First-principles data

Task: estimate the RPBE result for Ag on Co's site in CoSi2 [Fm-3m] (remark: not checked against measurements).
Answer: formation energy relative to the most stable Ag site in the extreme Co-rich limit, where a native defect has zero formation energy 0.01 eV, formation energy relative to the most stable Ag site in the extreme Si-rich limit, where a native defect has zero formation energy 0.00 eV and E_f − E_f,min for Ag sites at mid-range chemical potentials 0.00 eV